First-principles data

Within DD-RSH-CAM, Cs2HfF4Br2 (C2/m) is found to have a computed smallest direct gap of 8.527 eV.
Within PBEsol, CsAgBr₂Cl (I4/mmm) is found to have a volume of 29.7 Å³/atom.
BaSnCuSe3 (P21/m) (+2% biaxial strain in the (010) plane) was studied in r²SCAN, where its density of states within about 0.4 eV of the Fermi level equals 0.472 states/eV per atom, its energy relative to the unstrained cell equals 4.242 meV/atom and its mean in-plane stress, positive in tension equals 1.079 GPa.
Within MGGAC, β-MnNi is found to have a density of states within about 0.2 eV of the Fermi level of 0.414 states/eV per atom, a mean Fermi velocity of 5.258 10⁵ m/s, a spin polarisation near the Fermi level of -30.64 % and a largest spin moment on one atom of 3.863 μB.
ordered NbW₀.₅Mo₀.₅Se₄ (Pmm2) (+2.25% axial strain in the [100] direction) was studied in GFN1-xTB (tight binding) (remark: doubtful: it relaxed to a cell whose proportions differ from the given one's by over 8%), where its density of states within about 0.4 eV of the Fermi level equals 0.568 states/eV per atom, its energy relative to the unstrained cell equals 3.143 meV/atom and its uniaxial stress, positive in tension equals 2.243 GPa.
Within EAM (force field), ZrPd₈ (I4/mmm) (remark: without LO-TO splitting) is found to have a highest zone-center phonon of 211 cm-1.
YAl₃O₆ (R-3) was studied in MACE-MPA-0 (machine-learned potential), where its bulk modulus equals 174 GPa.
rhombohedral Al4C3 (R-3m) was studied in PBEsol, where its shear modulus (Hill average) equals 114.2 GPa, its Young's modulus (Hill average) equals 278.6 GPa, its elastic constant C11 equals 330.5 GPa, its elastic constant C12 equals 120.6 GPa and its elastic constant C13 equals 54.51 GPa.
Fe₃Cd₂B₂ (Cmmm) (cell parameters taken from Fe₃Al₂B₂) was studied in PBEsol, where its mean distance to the nearest neighbour equals 2.047 Å and its mean distance from the Cd site to its 14 nearest neighbours equals 2.641 Å.
Within r²SCAN, Zr₄HfAlN₆ (C2/m) (-1% (001) biaxial strain) is found to have a longest distance from Zr to its first shell of neighbours of 2.455 Å and a strain normal to the (001) plane of 0.650 %.
CuZnS₂O₈ (C2/m) (+1.5% (001) biaxial strain) was studied in PBEsol, where its magnetic moment equals 0.08 μB/atom.
Rb₂InBiCl₆ (Fm-3m) was studied in HSE06, where its computed smallest direct gap equals 1.821 eV and its median energy of the optical transitions equals 5.995 eV.
HfZr3SnO10 (R3m) was studied in LDA, where its hole mass (harmonic mean over directions) equals 0.868 m_e.
Within PBEsol+DMFT, MnRh₂WO₈ (Cmmm) (-3.6% (100) biaxial strain) is found to have a computed band gap of 0.28 eV.
CdSnTe₂ (P4/mmm) was studied in PBEsol, where its volume equals 28.6 Å³/atom.
Pd₃Cu₂In₂ (R-3m) (+0.5% (0001) biaxial strain) was studied in HSE06, where its density of states within about 0.2 eV of the Fermi level equals 0.289 states/eV per atom, its energy relative to the unstrained cell equals 0.599 meV/atom and its mean in-plane stress, positive in tension equals 1.249 GPa.
Zn₇S₃Te₄ (R3m) was studied in PBEsol, where its volume equals 24.1 Å³/atom.
Within PET-OMat-S+D3(BJ) (machine-learned potential), Al₃As₂Sb (P31m) (remark: without LO-TO splitting) is found to have a highest zone-center phonon of 364 cm-1.
Hf2Zr2SSe7 (P3m1) (-1.5% biaxial strain in the (0001) plane) was studied in HSE06, where its computed band gap equals 0.75 eV.
Within r²SCAN, willemite-II Si₃N₄ (I-43d) (+1% (001) biaxial strain) is found to have an energy relative to the unstrained cell of 2.223 meV/atom and a mean in-plane stress, positive in tension of 4.027 GPa.
Within HSE03, Y₄SnSbS₂ (P2/m) is found to have a computed band gap of 0.00 eV.
Cr₂TaMoC₄ (Cm) was studied in r²SCAN, where its volume equals 9.7 Å³/atom.
ordered Mg₀.₅Zn₀.₅Se₀.₂₅Te₀.₇₅ (P-4m2) was studied in PBEsol, where its hole mass (harmonic mean over directions) equals 0.313 m_e, its shear modulus (Hill average) equals 16.02 GPa, its Young's modulus (Hill average) equals 42.98 GPa, its elastic constant C11 equals 72.97 GPa and its elastic constant C12 equals 23.00 GPa.
Within rVV10, ordered ZrS₀.₂₅Se₁.₅Te₀.₂₅ (P3m1) is found to have a lowest optical phonon at the zone centre (negative if imaginary) of 16.64 cm⁻¹.